| Compound | Case | Theory | Remark | Quadrupole coupling C_Q of ⁷¹Ga [MHz] |
|---|---|---|---|---|
| low-density amorphous structure of InGaZnO₄ at 4.75 grams per cubic centimetre | Ga atom (bonded to 4 O; to 5 O without the defect; 2.18 Å from the defect) at an O vacancy (charge +2; the missing O was bonded to 1 In, 1 Ga and 2 Zn; nearest metals Zn at 1.9 Å, Ga at 2.2 Å, In at 2.6 Å, Zn at 2.7 Å and Zn at 3.0 Å) | HSE06 on r2SCAN geometries | such values missed their lab check; a learned potential made the glass; includes a lasting rearrangement of the glass | 23.0 |